DFT results

1. HfZrO4 (space group Pc), F on O's site next to La on Hf's site, polar orthorhombic phase, Hf and Zr in alternate (001) planes, charge +1, spin 1/2, on the O site with 1 Hf and 2 Zr at a mean 2.11 Å, about C1 symmetry, nucleus: Zr with 7 O at 2.02 to 2.29 Å, 4.02 Å from the atom with the most spin: DD-PBE0 on HSE06 geometries (remark: a lower, rearranged state exists; the isotropic part is numerically unsure by about 3 MHz; the isotropic part lacks core polarization) a_iso(⁹¹Zr) -14.1 MHz
2. m-ZrO2, Ga_Zr–Cl_O center, charge -1, spin 1/2, on the O site with 3 Zr at a mean 2.09 Å, about C1 symmetry, nucleus: Zr with 7 O at 2.07 to 2.27 Å, 3.18 Å from the atom with the most spin: HSE06 (remark: hardly checked against measurements for such a metal; this charge is never the stable one; much of the isotropic part may be the PAW potential's error; the isotropic part is numerically unsure by about 3 MHz; the orbital term is left out, and may be large; the isotropic part lacks core polarization) a_iso(⁹¹Zr) 31.0 MHz
3. tetragonal ZrSiO4 (space group I41/amd), H_i–V_O center, charge 0, spin 1/2, about Cs symmetry, nucleus: Zr with 7 O at 2.09 to 2.30 Å and 1 H at 2.36 Å, 3.76 Å from the atom with the most spin: PBEsol on HSE06 geometries (remark: hardly checked against measurements for such a metal; this charge is never the stable one; much of the isotropic part may be the PAW potential's error; the isotropic part is numerically unsure by about 3 MHz; the orbital term is left out, and may be large; the isotropic part lacks core polarization) a_iso(⁹¹Zr) 7.45 MHz
4. wurtzite AlN (space group P63mc), Zr_Al–Ti_Al center, charge 0, spin 1, about Cs symmetry, nucleus: Zr with 5 N at 2.03 to 2.70 Å, part of the defect, 2.81 Å from the atom with the most spin: HSE06 (remark: hardly checked against measurements for such a metal; the ground state is unsure; much of the isotropic part may be the PAW potential's error; the isotropic part is numerically unsure by about 3 MHz; the orbital term is left out, and may be large; the isotropic part lacks core polarization) a_iso(⁹¹Zr) 11.8 MHz
5. alpha-quartz SiO2, Zr_Si–F_O center, charge 0, spin 1/2, about C1 symmetry, nucleus: Zr with 3 O at 1.92 to 1.95 Å and 1 F at 2.24 Å, part of the defect and with the most spin: PBEsol on HSE06 geometries (remark: hardly checked against measurements for such a metal; this charge is never the stable one; much of the isotropic part may be the PAW potential's error; the isotropic part is numerically unsure by about 3 MHz; the orbital term is left out, and may be large; the isotropic part lacks core polarization) a_iso(⁹¹Zr) -352 MHz